First-principles data

With r2SCAN+rVV10, we obtain for the reaction Ru(acac)2(CO)2 → C12H13O6Ru* + H* (by C-H scission, with the H going to the surface's N; Ru(acac)2(CO)2 = bis(acetylacetonato)dicarbonylruthenium) at a full inhibitor layer of butanethiol (bound by BuSH → C4H9S* + ½ H2; 5.6 per nm²), less one molecule per cell, on clean TiN(100) (simulation cell cross-section 1.78 nm²) (remark: not checked against measurements; from a constrained structure, not a true saddle; its electronic state is in doubt; the reference layer relaxed to a lower form) an activation barrier (from the adsorbed state) of 4.77 eV.